junction between LaGaxSc1−xO3 (x = 0.5) and YxBi1−xLuO3 (x = 0.5), strained to BaTiO3 (001) | a dielectric-dependent hybrid with spin–orbit coupling (remark: this method failed a lab check: barrier for electrons) | conduction band step from LaGa0.5Sc0.5O3 to Y0.5Bi0.5LuO3: -1.44 eV